Computed values

r2SCAN predicts that NaZnGaF₆ [P3̄1c] has a mean electron mass of 0.57 electron masses.

r²SCAN+rVV10 gives LaAuTe2 [Pbcm] a mean electron mass of 0.25 electron masses.

r2SCAN predicts that KAl2O2(PO4) [C2/c] has a mean electron mass of 0.49 electron masses.

r²SCAN+rVV10 predicts that Cs₄SnS₄ [P4₂/nmc] has a mean electron mass of 0.55 electron masses.

r²SCAN+rVV10 gives Ba₂MgAs₂ [Ibam] a mean electron mass of 0.39 electron masses.

r²SCAN+U gives CuTi₃V₂(PO₄)₆ [P1] a mean electron mass of 34.00 electron masses.

r2SCAN gives α-potassium octahydridotriborate a mean electron mass of 1.50 electron masses.

r²SCAN+rVV10 predicts that Rb₂PdBr₃F [Amm2] has a mean electron mass of 0.81 electron masses.

r²SCAN+U+rVV10 gives Cs₂CaMnCl₆ [Fm3̄m] a mean electron mass of 4.10 electron masses.

r2SCAN predicts that zeta-divanadium pentoxide [C2/m] has a mean electron mass of 2.10 electron masses.

r2SCAN predicts that TlNpGeO₅ [C2/c] has a mean electron mass of 8.10 electron masses.

r²SCAN+U predicts that Na2UO3 [C2/m] has a mean electron mass of 6.00 electron masses.